Computed values

| Compound | Space group | System | Method | Remark | Result | lab value |
|---|---|---|---|---|---|---|
| rhombohedral CsBrF2 | R-3m | on the lattice of CsClF2 | SCAN | - | mean electron effective mass 1.35 m_e | - |
| monoclinic iron silicide Fe3Si4 | C2/m | spins ferromagnetic | DFT-PBEsol | - | volume 12.4 Å³/atom | - |
| tetragonal YbPd2Pt intermetallic | P4/mmm | +0.8% biaxial strain in the (001) plane | r2SCAN+D3(BJ)-ATM | - | mean Fermi velocity 0.713 10⁵ m/s; energy relative to the unstrained cell 1.145 meV/atom; mean in-plane stress, positive in tension 1.441 GPa | - |
| SrGeF6 | R-3m | - | r2SCANh | - | calculated band gap 7.84 eV | - |
| trigonal Ta2W3Co4 intermetallic | P-3m1 | - | DFT (LDA) | doubtful | density of states within about 0.2 eV of the Fermi level 1.210 states/eV per atom; spin polarisation near the Fermi level 3.87 %; largest spin moment on one atom 1.039 μB | - |
| MgCdSn4O6 | Pm | - | r2SCAN+D3(BJ) | - | calculated band gap 0.29 eV | - |
| tetragonal strontium copper manganese germanide SrCuMnGe2 | I-4m2 | - | DFT-r2SCAN | - | bulk modulus 72 GPa | - |
| orthorhombic MnPt6Ni5 intermetallic | Immm | - | N12 | - | density of states within about 0.4 eV of the Fermi level 1.475 states/eV per atom; spin polarisation near the Fermi level -18.73 %; largest spin moment on one atom 3.395 μB | - |
| Ti2CoVSi2 | R3m | - | vdW-DF-cx | - | density of states within about 0.2 eV of the Fermi level 0.594 states/eV per atom; spin polarisation near the Fermi level -4.04 %; largest spin moment on one atom 1.172 μB | - |
| orthorhombic TiAu3 intermetallic | Pmmn | - | MS0 | doubtful: it includes the strain energy of another functional's geometry | formation energy -0.48 eV/atom | - |
| rhombohedral calcium nickel tin carbide Ca2Ni6SnC | R-3m | - | DFT-r2SCAN | - | density 6.232 g/cm³; mean distance to the nearest neighbour 2.147 Å; lattice constant a 5.345 Å; lattice constant c 18.19 Å; mean distance from the Sn site to its 6 nearest neighbours 2.546 Å | - |
| Mo4Au3O12 | Im-3 | - | SevenNet-0 (machine-learned potential) | - | volume 12.5 Å³/atom | - |
| tetragonal barium scandium titanium oxide BaScTi2O6 | P4/mmm | - | DFT-PBEsol | - | volume 11.7 Å³/atom | - |
| trigonal W3NbS3Se5 | P3m1 | - | PBEsol+DMFT | - | largest lasting moment of a d shell in the paramagnet 0.229 μB; largest instantaneous moment of a d shell 1.707 μB; mass enhancement of the quasiparticles 1.121 | - |
| tetragonal hafnium zirconium tin arsenide HfZrSn2As2 | I-4m2 | - | SevenNet-l3i5 (machine-learned potential) | - | shear modulus (Hill average) 28.76 GPa; Young's modulus (Hill average) 79.42 GPa; highest zone-centre vibration of the computed cell 206.6 cm⁻¹; energy relative to the P4mm order -1.020 meV/atom; Poisson's ratio (Hill average) 0.381; longitudinal speed of sound in a polycrystal 4.159 km/s | - |
| ThRhAs | F-43m | - | r2SCAN+SOC | - | volume 22.8 Å³/atom | - |
| γ-Nb4N3 | I4/mmm | +1.5% uniaxial strain along [110] | DFT-r2SCAN | - | lattice constant a 4.415 Å; lattice constant c 8.596 Å; density 8.201 g/cm³; mean distance to the nearest neighbour 2.175 Å; shortest distance from Nb to its first shell of neighbours 2.149 Å; longest distance from Nb to its first shell of neighbours 2.232 Å | unstrained Nb4N3 (tetragonal ordered, I4/mmm): a = 4.382, c = 8.632 Å; unstrained NbN0.75 (alloy, γ, I4/mmm): density 8.32 g/cm³ (pycnometric) |
| Co3SiGe2 | P-3m1 | - | WC | - | density of states within about 0.2 eV of the Fermi level 0.893 states/eV per atom; spin polarisation near the Fermi level -55.65 %; largest spin moment on one atom 0.585 μB | - |
| hexagonal U2Hf intermetallic | P6/mmm | - | DFT-HSE06 | - | volume 20.4 Å³/atom | - |
| NiNb4 | C2/m | - | DFT-PBEsol | - | volume 16.1 Å³/atom | - |
| tetragonal CrPd2Ag intermetallic | P4/mmm | at 16 GPa | TASK | - | density of states within about 0.2 eV of the Fermi level 0.590 states/eV per atom; mean Fermi velocity 4.610 10⁵ m/s; spin polarisation near the Fermi level 58.31 %; largest spin moment on one atom 3.803 μB | - |
| orthorhombic cesium yttrium mercury selenide CsYHgSe3 | Cmcm | - | TASK | - | mean electron effective mass 0.39 m_e | - |
| Hf2Ni2GaBi | P-4m2 | on the lattice of Hf2Pt2GaBi | DFT-HSE06 | - | calculated smallest direct gap 0.282 eV | - |
| orthorhombic lithium tantalum sulfide LiTaS3 | Pnma | +2% biaxial strain in the (010) plane | DFT-r2SCAN | - | mean electron effective mass 0.84 m_e | - |